Simulation summary

| crystal | space group | case | theory | remark | binding energy to the dislocation in charge state -1 (positive = attractive) [eV] |
|---|---|---|---|---|---|
| Si | Fd-3m | B on Si's site at the Lomer edge dislocation, Burgers vector 1/2⟨110⟩, line along ⟨110⟩, glide plane (001), core structure: 5/7 ring, one defect per 15.4 Å of line | dielectric-dependent r2SCAN hybrid on r2SCAN geometries | the same calculation in r2SCAN missed its lab check; may be wrong, to judge by measurements; the crystal between the cell's cores is strongly sheared | 0.87 |